Relaxed structures from a DFT study of the etch step (*CH2)(*O)2SiF + HF(g) + HF(g) → (*O)2SiF2 + *CH3 + HF(g) (HF breaking the Si-C back bond, with a second HF as the proton's relay; CH2 in place of one of the site's O neighbours) on α-cristobalite SiO2(101) with 4.9 single silanols per nm²

They can include metastable forms and reference structures, such as a clean host or a free molecule. Learned potentials proposed many of the starting structures, and made any amorphous part.

A slab (CF3H19O62Si32), relaxed in r2SCAN+rVV10 with the first 40 atoms held:
117
Lattice="12.8567 0 0 -2.0524 12.6918 0 0 0 25" pbc="T T F"
H 7.08 2.814 6
H 3.353 5.987 6
H -0.375 9.16 6
H 8.755 12.333 6
H 1.73 0.184 6.474
H 10.859 3.357 6.474
H 7.132 6.53 6.474
H 3.405 9.703 6.474
O 5.86 1.102 7.332
O 2.133 4.275 7.332
O 11.262 7.448 7.332
O 7.535 10.621 7.332
Si 6.589 2.542 7.355
Si 2.862 5.715 7.355
Si -0.866 8.888 7.355
Si 8.264 12.061 7.355
Si 2.254 0.295 7.843
O 9.267 0.518 7.774
Si 11.383 3.467 7.843
O 5.539 3.691 7.774
Si 7.656 6.64 7.843
O 1.812 6.864 7.774
Si 3.929 9.813 7.843
O 10.941 10.037 7.774
O 0 2.816 7.898
O 9.129 5.989 7.898
O 5.402 9.162 7.898
O 1.675 12.335 7.898
Si 5.232 0.017 8.345
O 2.383 1.84 8.29
Si 1.505 3.19 8.345
O 11.512 5.013 8.29
Si 10.634 6.363 8.345
O 7.785 8.186 8.29
Si 6.907 9.536 8.345
O 4.058 11.358 8.29
O 7.806 2.577 8.414
O 4.078 5.75 8.414
O 0.351 8.923 8.414
O 9.481 12.096 8.414
Si 1.648 8.06 8.843
Si 9.105 1.715 8.862
O 10.407 2.673 8.862
Si 5.379 4.892 8.854
O 6.677 5.852 8.861
O 2.95 9.02 8.867
Si 10.78 11.238 8.853
O -0.773 12.192 8.863
O 5.195 0.624 9.844
O 1.546 3.902 9.786
O 10.669 7.041 9.807
O 6.919 10.175 9.825
O 1.45 7.417 10.31
O 8.921 1.15 10.371
O 5.217 4.321 10.36
O 10.593 10.672 10.356
O 0.23 2.2 11.219
Si 0.91 3.666 11.24
O 9.136 5.473 11.217
Si 9.984 6.847 11.247
Si 4.557 0.476 11.318
O 5.465 8.572 11.306
Si 6.254 9.988 11.277
O 1.657 11.79 11.424
O 3.597 1.73 11.645
O -0.173 4.82 11.574
O 9.011 8.091 11.574
O 5.251 11.211 11.585
Si 1.934 7.659 11.831
Si 9.491 1.442 11.874
Si 5.717 4.549 11.887
Si 11.085 10.895 11.885
O 10.985 0.833 12.029
O 9.636 3.047 12.092
O 7.188 3.934 12.138
O 3.408 7.048 12.085
O 2.074 9.244 12.094
O -0.331 10.207 12.131
O 5.835 6.13 12.224
O -1.58 12.458 12.233
Si 12.527 1.166 12.339
O 2.086 3.785 12.336
Si 8.734 4.361 12.329
O 5.753 0.473 12.405
O 11.141 6.818 12.379
Si 4.938 7.458 12.351
O 7.416 10.027 12.401
Si 1.217 10.574 12.389
Si -0.401 5.941 12.724
Si 8.747 9.174 12.749
Si 3.352 2.876 12.777
O 0.881 6.928 12.814
Si 4.991 12.272 12.789
O 4.672 3.81 12.871
O 10.004 10.186 12.86
C 8.453 0.668 13.196
H 9.143 0.106 13.833
H 8.038 1.467 13.822
O -0.129 1.838 13.808
O 8.981 4.973 13.817
O 5.035 8.068 13.877
O 1.535 10.962 13.95
H 0.784 1.859 14.138
H 9.896 4.954 14.132
O -0.765 5.224 14.14
O 8.383 8.431 14.148
F 4.617 11.397 14.064
O 2.884 2.249 14.188
H 5.914 8.274 14.223
H -0.331 4.389 14.347
H 8.815 7.597 14.356
H 2.046 10.258 14.411
H 3.44 1.581 14.642
H 3.774 8.689 14.626
H 1.947 12.212 14.706
F 2.949 8.972 15.027
F 4.271 0.302 15.214

A slab (CFH17O62Si32), relaxed in r2SCAN+rVV10 with the first 40 atoms held:
113
Lattice="12.8567 0 0 -2.0524 12.6918 0 0 0 25" pbc="T T F"
H 7.08 2.814 6
H 3.353 5.987 6
H -0.375 9.16 6
H 8.755 12.333 6
H 1.73 0.184 6.474
H 10.859 3.357 6.474
H 7.132 6.53 6.474
H 3.405 9.703 6.474
O 5.86 1.102 7.332
O 2.133 4.275 7.332
O 11.262 7.448 7.332
O 7.535 10.621 7.332
Si 6.589 2.542 7.355
Si 2.862 5.715 7.355
Si -0.866 8.888 7.355
Si 8.264 12.061 7.355
Si 2.254 0.295 7.843
O 9.267 0.518 7.774
Si 11.383 3.467 7.843
O 5.539 3.691 7.774
Si 7.656 6.64 7.843
O 1.812 6.864 7.774
Si 3.929 9.813 7.843
O 10.941 10.037 7.774
O 0 2.816 7.898
O 9.129 5.989 7.898
O 5.402 9.162 7.898
O 1.675 12.335 7.898
Si 5.232 0.017 8.345
O 2.383 1.84 8.29
Si 1.505 3.19 8.345
O 11.512 5.013 8.29
Si 10.634 6.363 8.345
O 7.785 8.186 8.29
Si 6.907 9.536 8.345
O 4.058 11.358 8.29
O 7.806 2.577 8.414
O 4.078 5.75 8.414
O 0.351 8.923 8.414
O 9.481 12.096 8.414
Si 9.102 1.715 8.86
O 10.407 2.67 8.863
Si 5.378 4.89 8.853
O 6.678 5.849 8.862
Si 1.65 8.064 8.852
O 2.953 9.02 8.865
Si 10.779 11.239 8.851
O -0.774 12.193 8.864
O 5.242 0.652 9.825
O 1.556 3.87 9.806
O 10.668 7.028 9.813
O 6.9 10.166 9.833
O 5.207 4.295 10.347
O 1.449 7.489 10.348
O 8.898 1.144 10.364
O 10.579 10.672 10.351
O 0.173 2.182 11.209
O 9.144 5.438 11.217
O 1.71 11.678 11.23
Si 4.547 0.403 11.253
Si 0.904 3.623 11.253
Si 9.987 6.818 11.252
O 5.503 8.503 11.312
Si 6.255 9.933 11.292
O 3.536 1.618 11.58
O -0.144 4.802 11.592
O 9.01 8.055 11.587
O 5.224 11.133 11.633
Si 9.456 1.413 11.873
Si 5.696 4.496 11.88
Si 1.942 7.686 11.879
Si 11.079 10.887 11.877
O 10.944 0.786 12.024
O 9.621 3.012 12.117
O 7.177 3.895 12.124
O 3.408 7.055 12.093
O -0.327 10.221 12.1
O -1.601 12.452 12.237
Si 12.48 1.143 12.327
Si 8.718 4.333 12.327
O 5.791 6.06 12.253
O 2.066 9.253 12.258
O 5.699 0.418 12.39
O 2.066 3.664 12.379
O 11.146 6.788 12.381
Si 4.946 7.43 12.403
O 7.431 10.006 12.402
Si 1.212 10.618 12.358
Si 3.351 2.745 12.733
Si -0.39 5.925 12.736
O 4.662 3.686 12.829
O 0.884 6.916 12.835
Si 8.756 9.149 12.756
Si 4.947 12.233 12.789
O 10.014 10.162 12.856
C 8.407 0.634 13.189
H 9.099 0.072 13.826
H 7.996 1.436 13.813
O -0.195 1.822 13.799
O 8.953 4.955 13.815
O 1.41 11.307 13.823
O 5.068 8.031 13.899
O 2.974 2.02 14.143
H 9.869 4.944 14.128
O -0.757 5.199 14.148
F 4.508 11.434 14.103
H 0.701 1.784 14.161
H 5.949 8.204 14.247
O 8.423 8.415 14.167
H 3.337 1.141 14.297
H -0.361 4.338 14.321
H 8.807 7.548 14.334
H 2.236 11.099 14.274
